reaction Ru(CH3CH)Cp(CO)2* → RuCp(CO)2* + CH3CH* on Ru(10-11) | r²SCAN+rVV10//rev-vdW-DF2 (remark: this method puts whole depositions too far uphill) | reaction energy for separately adsorbed reactants and products -0.78 eV
bare (110) face of molybdenum, reaction MoO2Cl2 → MoO2Cl* + Cl* at a full inhibitor layer of 3-hexyne (bound by hexyne → C6H9* + ½ H2; 3.3 per nm²), less one molecule per cell,, A = 1.54 nm² per cell | rev-vdW-DF2//r²SCAN+rVV10 (remark: not checked against measurements; other bonds change too) | reaction energy to the adsorbed products, relative to the separated reactants -4.15 eV
*CH₂CH + *O → *C₂H₂ + *OH on Rh(211) | rev-vdW-DF2 (remark: not checked against measurements) | reaction energy for separately adsorbed reactants and products -0.60 eV
SiBr₂* → SiBr* + Br* on Si-terminated C54-TiSi₂(111) (17.6 preadsorbed Si/nm²), in-plane cell area 1.36 nm² | optB88-vdW//rev-vdW-DF2 (remark: not checked against measurements; the surface itself rearranges; the layer rearranges into a lower form than its reference; the layer has a lower arrangement that the search missed; the search may have missed a lower arrangement of the layer) | reaction energy for separately adsorbed reactants and products -0.50 eV
amorphous SiO₂ film surface with an areal OH density of 4.1/nm², reaction O-[C3H9Si]* + Ru(EtCp)(dmpd) → O-Ru(EtCp)* + [C3H9Si]dmpd (Ru(EtCp)(dmpd) = (2,4-dimethylpentadienyl)(ethylcyclopentadienyl)ruthenium) at a full inhibitor layer of (dimethylamino)trimethylsilane (bound by SiMe3(NMe2) + H* → SiC3H9* + C2H7N; 2.8 per nm²), less one molecule per cell,, A = 1.45 nm² per cell | optB88-vdW//r²SCAN+rVV10 (remark: not checked against measurements; one patch of a glass that a learned potential made; the slab has a lower form) | reaction energy to the adsorbed products, relative to the separated reactants 1.66 eV
H/O/TiN(111) with a full O layer on the next-layer N sites and an H:O ratio of 1:3, H sitting on O, reaction O-H* + MoOCl4 → O-MoOCl3* + HCl, A = 0.93 nm² per cell | RPBE//r²SCAN+rVV10 (remark: not checked against measurements) | reaction energy to the adsorbed products, relative to the separated reactants -0.11 eV | overall reaction energy, separated reactants to separated products -0.09 eV | ΔE_des (gaseous product) 0.02 eV
the reaction Si(CH3)2(OH)* → Si(CH3)2* + OH* on W(110) | rev-vdW-DF2 (remark: not checked against measurements) | reaction energy for separately adsorbed reactants and products -0.12 eV
*CH₂CCCHCHC + *O → *CHCCCHCHC + *OH on Ir(211) | rev-vdW-DF2 (remark: not checked against measurements) | reaction energy for separately adsorbed reactants and products -0.04 eV